{"formula": "ZrTiCo2Bi2", "sg": "P-4m2, No. 115", "xc": "HSE03", "computed E_g (direct) [eV]": 1.070}
{"formula": "SnZnO2", "sg": "Pm, No. 6", "case": "at p = 0.5 GPa", "xc": "r2SCAN+D3(BJ)", "computed E_g (direct) [eV]": 0.761}